Within GFN1-xTB (tight binding), neutral Se on the Mo site in WMoSe4 [P-6m2] (-1.2% biaxial strain in the (0001) plane, 24-atom supercell) is found to have a calculated electronic gap between occupied and empty levels of 0.021 eV.
Within PBEsol, YSc2N3 [Cmcm] is found to have a calculated electronic gap between occupied and empty levels of 0.000 eV.
Within PBEsol, Ge5Si [P6_3mc] is found to have a calculated electronic gap between occupied and empty levels of 0.000 eV.
Within rev-vdW-DF2, neutral Te on the Al site in Ge2SbAlTe5 [P3m1] (supercell of 36 atoms) is found to have a calculated electronic gap between occupied and empty levels of 0.000 eV.
Mg6As2BiSb [Fmm2] was studied in PBE, where its calculated electronic gap between occupied and empty levels equals 0.057 eV.
Within PBEsol, an As dopant on a N site (site 1 of 3) in Ta2Nb3N5 [C2] (dopant: As, 20%) is found to have a calculated electronic gap between occupied and empty levels of 0.000 eV.
Within PBE, CuFeHf2O6 [R3] is found to have a calculated electronic gap between occupied and empty levels of 0.195 eV.
Within GFN1-xTB (tight binding), a N dopant on a S site (site 1 of 2) in Mo4S2Se5Te [P3m1] (1/6 substitution) (remark: doubtful: it relaxed to a cell whose proportions differ from the given one's by over 8%) is found to have a calculated electronic gap between occupied and empty levels of 0.000 eV.
A Ca dopant on a Na site (site 2 of 2) in NaS [Cmcm] (25% Ca doping, +1.5% biaxial strain in the (11-20) plane) was studied in r²SCANh, where its calculated electronic gap between occupied and empty levels equals 0.991 eV, its total spin moment ms of the cell equals 0.997 μ_B and its largest single-site spin moment (m_max) equals 0.300 μ_B.
A neutral missing Sn atom in Sn3Ge3N8 [R-3m] (supercell of 28 atoms) was studied in PBEsol0, where its calculated electronic gap between occupied and empty levels equals 0.000 eV, its total spin moment ms of the cell equals 4 μ_B and its largest single-site spin moment (m_max) equals 0.493 μ_B.
A P dopant on an O site in stishovite (SiO2) [P4_2/mnm] (1/16 substitution) was studied in PBE0@PBE, where its calculated electronic gap between occupied and empty levels equals 2.896 eV, its total spin moment ms of the cell equals 1 μ_B and its largest single-site spin moment (m_max) equals 0.344 μ_B.
Within LDA, a Mn dopant on a Si site (next to 2 Ge and 2 Si) in Si2GeSn [Pmm2] (1/16 substitution) (remark: doubtful: the moment doesn't fit the electron count, so bands are partly filled on this k-mesh) is found to have a calculated electronic gap between occupied and empty levels of 0.000 eV.
Within PBEsol, a Si dopant on a Ga site (site 3 of 4) in Ga4Al3Sb7 [Cm] (1/12 substitution) is found to have a calculated electronic gap between occupied and empty levels of 0.000 eV.
P substituting for Si (next to 2 Ge and 2 Si) in GeSi3 [Cmcm] (16.7% P) was studied in PBEsol, where its calculated electronic gap between occupied and empty levels equals 0.000 eV.
Within GFN1-xTB (tight binding), a neutral Se vacancy (site 4 of 4) in W3MoSe8 [P-6m2] (36-atom cell) is found to have a calculated electronic gap between occupied and empty levels of 0.382 eV.
Ga3Al2As4Sb [Cm] was studied in r²SCAN+rVV10, where its calculated electronic gap between occupied and empty levels equals 0.089 eV.
Within r2SCAN, a neutral Bi self-interstitial in half-Heusler YPtBi (supercell of 24 atoms) is found to have a calculated electronic gap between occupied and empty levels of 0.000 eV.
Within PBE, WMoO6 [P4mm] (under -1.5% of biaxial strain in the (001) plane) is found to have a calculated electronic gap between occupied and empty levels of 0.168 eV.
A neutral Se-on-Ga antisite in InGaSe2 [P-6m2] (32-atom cell) was studied in HSE06@PBE, where its calculated electronic gap between occupied and empty levels equals 0.691 eV, its total spin moment ms of the cell equals 1 μ_B and its largest single-site spin moment (m_max) equals 0.221 μ_B.
GaAlAsBi [I212121] (under +2% of biaxial strain in the (001) plane ({001} on the underlying tetragonal axes)) was studied in PBEsol, where its calculated electronic gap between occupied and empty levels equals 0.000 eV.
Ga substituting for Pb (site 1 of 5) in Zn3Pb5O8 [P4mm] (1 in 10) was studied in PBE0, where its calculated electronic gap between occupied and empty levels equals 0.000 eV.
InGaTe2 [I4/mcm] was studied in HSE06, where its calculated electronic gap between occupied and empty levels equals 0.039 eV.
Hf2PtNiGe2 [P-4m2] was studied in TPSS, where its calculated electronic gap between occupied and empty levels equals 0.192 eV.
A neutral missing As atom (site 4 of 6) in In2Al5PAs6 [P1] (supercell of 28 atoms) was studied in PBEsol, where its calculated electronic gap between occupied and empty levels equals 0.000 eV.
A Sb dopant on a S site (next to 4 Cd) in Cd2ZnS3 [P3m1] (1/12 substitution) was studied in r²SCANh, where its calculated electronic gap between occupied and empty levels equals 0.000 eV.
Within LDA, a neutral missing Se atom (site 3 of 4) in Cd4ZnSe4Te [Cm] (supercell of 30 atoms) is found to have a calculated electronic gap between occupied and empty levels of 0.080 eV.
Within PBE, a neutral missing Na atom (9-fold site) in hexagonal Na3Bi [P6_3/mmc] (supercell of 24 atoms) is found to have a calculated electronic gap between occupied and empty levels of 0.000 eV.
A neutral missing Mo atom in WMoSTe3 [P3m1] (supercell of 24 atoms) was studied in HSE06 (remark: doubtful: the moment doesn't fit the electron count, so bands are partly filled on this k-mesh), where its calculated electronic gap between occupied and empty levels equals 0.000 eV, its total spin moment ms of the cell equals 1.5 μ_B and its largest single-site spin moment (m_max) equals 0.465 μ_B.
Within PBEsol, In2Ga3As4Sb [R3m] is found to have a calculated electronic gap between occupied and empty levels of 0.000 eV.
A Ca dopant on a Na site in NaMo3Se3 [P6_3/m] (1/4 substitution) was studied in mBJ, where its calculated electronic gap between occupied and empty levels equals 0.000 eV.
A vanadium dopant on a Te site in Ni3TeO6 [R3] (1/4 substitution) was studied in PBEsol, where its calculated electronic gap between occupied and empty levels equals 0.000 eV.
Within HSE06, an I dopant on a Se site (site 1 of 3) in Mo2SSe3 [P-6m2] (dopant: I, 16.7%) is found to have a calculated electronic gap between occupied and empty levels of 0.000 eV.